DFT results

According to r²SCAN+U, NiCo₃(PO₄)₄ (space group Pm, No. 6) has a K/G of 1.16, a longitudinal sound velocity of 6.01 km s⁻¹, a v_t of 3.81 km s⁻¹, an average sound speed v_avg of 4.19 km s⁻¹, a Debye temp. of 562 K and a κ_ph,min of 1.5 W/m·K. According to r²SCAN+rVV10, Sr₂CaSe₃ (space group P3̄m1, No. 164) has a K/G of 1.50, a longitudinal sound velocity of 4.61 km s⁻¹, a v_t of 2.74 km s⁻¹, an average sound speed v_avg of 3.03 km s⁻¹, a Debye temp. of 294 K and a κ_ph,min of 0.60 W/m·K. At the r²SCAN level, Mo₅B₆ (space group Cmmm, No. 65) (remark: metallic, and in good metals electrons carry most of the heat) shows a K/G of 1.60, a longitudinal sound velocity of 8.45 km s⁻¹, a v_t of 4.94 km s⁻¹, an average sound speed v_avg of 5.47 km s⁻¹, a Debye temp. of 760 K and a κ_ph,min of 2.2 W/m·K. At the r²SCAN level, MgHf₄SnC₂ (space group P6̄m2, No. 187) (remark: metallic, and in good metals electrons carry most of the heat) shows a K/G of 1.58, a longitudinal sound velocity of 4.69 km s⁻¹, a v_t of 2.75 km s⁻¹, an average sound speed v_avg of 3.04 km s⁻¹, a Debye temp. of 347 K and a κ_ph,min of 0.83 W/m·K. At the r²SCAN level, BaV₂O₆ (space group P2₁/c, No. 14) shows a K/G of 1.84, a longitudinal sound velocity of 5.15 km s⁻¹, a v_t of 2.89 km s⁻¹, an average sound speed v_avg of 3.22 km s⁻¹, a Debye temp. of 404 K and a κ_ph,min of 1.1 W/m·K. At the r²SCAN level, Y₂AgCuO₄ (space group P6̄m2, No. 187) shows a K/G of 3.69, a longitudinal sound velocity of 5.53 km s⁻¹, a v_t of 2.47 km s⁻¹, an average sound speed v_avg of 2.78 km s⁻¹, a Debye temp. of 330 K and a κ_ph,min of 0.92 W/m·K. At the r²SCAN level, CdGaPS (space group R3m) shows a K/G of 2.11, a longitudinal sound velocity of 5.11 km s⁻¹, a v_t of 2.75 km s⁻¹, an average sound speed v_avg of 3.08 km s⁻¹, a Debye temp. of 324 K and a κ_ph,min of 0.74 W/m·K. According to r²SCAN+rVV10, Ba₅YSe₆ (space group C2/m, No. 12) (remark: metallic, and in good metals electrons carry most of the heat) has a K/G of 1.72, a longitudinal sound velocity of 3.96 km s⁻¹, a v_t of 2.27 km s⁻¹, an average sound speed v_avg of 2.52 km s⁻¹, a Debye temp. of 233 K and a κ_ph,min of 0.46 W/m·K. According to r²SCAN+rVV10, PaS₃ (space group P2₁/m, No. 11) has a K/G of 1.89, a longitudinal sound velocity of 3.44 km s⁻¹, a v_t of 1.92 km s⁻¹, an average sound speed v_avg of 2.13 km s⁻¹, a Debye temp. of 224 K and a κ_ph,min of 0.50 W/m·K. According to r²SCAN, HfZr₂N₄ (space group Cmcm, No. 63) has a K/G of 2.01, a longitudinal sound velocity of 6.98 km s⁻¹, a v_t of 3.82 km s⁻¹, an average sound speed v_avg of 4.26 km s⁻¹, a Debye temp. of 552 K and a κ_ph,min of 1.5 W/m·K. At the r²SCAN level, Ca₂Pt₂In₃ (space group C2/m, No. 12) (remark: metallic, and in good metals electrons carry most of the heat) shows a K/G of 2.23, a longitudinal sound velocity of 3.80 km s⁻¹, a v_t of 2.01 km s⁻¹, an average sound speed v_avg of 2.25 km s⁻¹, a Debye temp. of 236 K and a κ_ph,min of 0.54 W/m·K. At the r²SCAN level, NbVS2 (space group Pnma) (remark: metallic, and in good metals electrons carry most of the heat) shows a K/G of 1.14, a longitudinal sound velocity of 5.98 km s⁻¹, a v_t of 3.80 km s⁻¹, an average sound speed v_avg of 4.18 km s⁻¹, a Debye temp. of 495 K and a κ_ph,min of 1.2 W/m·K.